rev-vdW-DF2 run on Ge2Bi2Se5 (P-3m1), freestanding sheet, thickness of 2 layers finished: ionization potential = 5.47 eV
PBEsol run on FeAgCuO4 (Imma), neutral silver vacancy (VAg), 28 atoms per supercell finished: average outward movement of the atoms coordinating the defect site = -0.021 Å, maximum host-atom displacement Δr_max = 0.059 Å